Simulation summary

According to r²SCAN+rVV10 on rescaled r²SCAN geometries, N at a vacancy trap on the B sublattice of hexagonal TiB2 (P6/mmm, hexagonal) (N adjacent to 3 B) (remark: not checked against measurements) has a binding energy E_b between the vacancy and the N interstitial (zero-point vibrations omitted, positive if binding is favourable) of 4.99 eV and an E_b(N–vacancy) for interstitial N (positive = bound, incl. r²SCAN ZPE) of 5.04 eV.
According to r2SCAN meta-GGA, N at a vacancy trap on the Mo sublattice of cubic Mo3Si (Pm-3n, cubic) (N with 1 Si and 3 Mo neighbors) (remark: not checked against measurements) has a binding energy E_b between the vacancy and the N interstitial (zero-point vibrations omitted, positive if binding is favourable) of 1.76 eV and a ZPE-corrected binding energy of interstitial nitrogen to the vacancy (positive for attraction) of 1.79 eV.